When a Ge atom occupying a Mg lattice site (Ge_Mg) in ordered Mg0.125Zn0.875Se (F-43m, No. 216) (chemically ordered alloy) is calculated with DD-RSH-CAM, the nearest-neighbour distance dNN of Ge (neighbour: Se), charge +2 is 2.38 Å, the distance of the Ge atom from the lattice site, charge +2 is 0.01 Å, the nearest-neighbour distance dNN of Ge (neighbour: Se), charge 0 is 2.60 Å and the distance of the Ge atom from the lattice site, charge 0 is 0.22 Å.